DFT results

| crystal | symmetry | functional | DOS near E_F (about ±0.2 eV) [states/eV per atom] |
|---|---|---|---|
| Au5In | P-62m | HSE06 | 0.264 |
| Ba3SrZn2Bi2Sb2 | Pm | r2SCAN | 0.055 |